Simulation summary

* VPd5Au2 (space group I4/mmm), (100) surface, 7.9 Å film: DFT (r2SCAN) (remark: doubtful: it includes the strain energy of another functional's geometry) surface energy 1.53 J/m^2